When a vacancy of Ga in zinc-blende GaSb (F-43m) (charge -3) is calculated with r2SCAN meta-GGA (remark: such values missed their lab check, which had only other elements; one k-point can split like atoms by about 0.3 eV), the initial-state chemical shift of the Sb 3d binding energy with respect to the defect-free host, averaged over 4 atoms located 2.3 Å from the center of the defect is -1.05 eV and the initial-state chemical shift of the Ga 2p binding energy with respect to the defect-free host, averaged over 12 atoms located 4.2 Å from the center of the defect is -0.65 eV.